diamond cubic silicon, Au(Si)–C(Si) complex, charge 0, Cs but nearly C3v symmetry, local vibrational mode: the highest of 2; RPBE at r2SCAN's lattice; harmonic wavenumber (64-site cell, one k-point): 675 cm-1
α-quartz silicon dioxide in P3_221, C(O)–H(i) complex, charge 0, C1 symmetry, local vibrational mode: the highest of 2, mainly a stretch of C-H; RPBE at r2SCAN's lattice; harmonic wavenumber: 3160 cm-1